With GGA-PBEsol, we obtain for hcp Mg (P63/mmc) (-3.6% biaxial strain in the (11-20) plane, other dimensions held) a frequency of the lowest Γ-point optical mode (negative values denote imaginary frequencies) of 134.8 1/cm.